Computed values

Crystal  Space group  Case  Method  Remark  Result
CoPdY₄(001) surface  C2/c  5.1 Å thick film  r²SCAN  -  DOS near EF (about ±0.2 eV) 0.814 states/eV per atom
Mo₂NbV  Fm3̄m  -  PET-MAD-S 1.6 (machine-learned potential)  -  atomic volume 15.8 Å³/atom
Fe4Te3SeS4  Cm  -  PET-OMat-S (machine-learned potential)  -  atomic volume 17.4 Å³/atom
Pt₂W(001) surface  Cmcm  11.3 Å thick film  MVS  -  WF 5.22 eV
Y2PtN2  I4/mmm  neutral Pt interstitial, 25-atom cell  r²SCAN  -  largest host-atom relaxation distance 0.661 angstrom
Ag₃AuS₂(010) surface  Ibam  19.0 Å thick film  HSE12+SOC  -  electron affinity (EA) 3.16 eV
CsSbCl6  R-3  neutral Cs vacancy, 32-atom cell, from the pure elements  PET-OMat-S (machine-learned potential)  -  E_form 5.07 eV
AlMgZr  -  thin film exposing the (101̄0) face, approximately 14 Å thick, indexed in the ordered unit cell, with In on the outermost Al sites  PBEsol  -  computed E_gap 0.00 eV
Ge₃La₂Zn₆  P6̄2m  In substituting for Zn (7-fold site), 1 in every 18 substituted  r²SCAN  -  lattice parameter along the a axis 7.726 angstrom; c-axis length 4.138 angstrom; mean dopant–neighbour distance over the 7 closest atoms 2.827 angstrom; lattice volume change on a per-atom basis 1.464 %
Br₂Sr₂Te  R3̄m  -  r2SCAN+D3(BJ)  -  lattice parameter along the a axis 4.637 angstrom; c-axis length 29.78 angstrom
ordered Hf₀.₆Ti₀.₄N(001) surface  I4/mmm  11.0 Å thick film  HISS  -  WF 1.98 eV
Au₄In₂Sb(0001) surface  R3̄m  13.2 Å thick film  r²SCAN  -  DOS near EF (about ±0.2 eV) 0.349 states/eV per atom
Li₃PTe₄  Pmn2₁  -  BLYP  -  atomic volume 32.8 Å³/atom
BaCuSi(100) surface  P4/nmm  8.3 Å thick film  HSE06  doubtful: it includes the strain energy of another functional's geometry  surface energy γ 0.68 J/m²
high-pressure clinoenstatite (MgO₃Si)  -  Cr substituting for Si, 1 in every 8 substituted  HSE06  doubtful: two programs disagree under PBEsol  largest single-site spin moment (m_max) 1.593 Bohr magnetons
TlMnVCl6  P312  (11-20) surface, 6.3 Å film  HSE06  -  largest single-site spin moment (m_max) 4.468 Bohr magnetons
ClLi  -  thin film exposing the (110) face, about 12 Å thick, with sodium in place of the outermost lithium  N12-SX  -  valence band maximum below the vacuum level 5.89 eV
CrIr₄(001) surface  I4/m  9.4 Å thick film  PBEsol  -  DOS near EF (about ±0.2 eV) 1.119 states/eV per atom; near-EF spin polarization 10.62 %; largest single-site spin moment (m_max) 2.580 Bohr magnetons
SrIr4Ga2Ge4  I-42m  -  SevenNet-0 (machine-learned potential)  -  softest optical mode frequency at q = 0 (negative if unstable) 45.90 1/cm
Cd₅O₆Zn(010) surface  C2/m  4.9 Å thick film  r2SCAN+D3(BJ)-ATM  -  surface energy γ 1.60 J/m²
Pd₃PtSr₂  R3̄m  neutral H in an interstitial position, 24-site supercell  OFR2  -  DOS near EF (about ±0.4 eV) 0.461 states/eV per atom
In2Al5As7  Cm  Zn substituting for Al (site 2 of 5), 1 in 15  HSE06  -  computed width of the largest electronic gap close to EF 1.877 eV; computed ε(lowest unoccupied) − ε(highest occupied) 0.000 eV
Ba₂Bi₂O₂Te₃(010) surface  C2/m  4.3 Å thick film  PBEsol  -  valence band maximum below the vacuum level 4.83 eV
Cd₂MgS₆Zn₃  P3m1  neutral Cd vacancy defect (site 1 of 2), 48-site supercell  PBEsol  -  computed width of the largest electronic gap close to EF 1.541 eV; computed ε(lowest unoccupied) − ε(highest occupied) 0.000 eV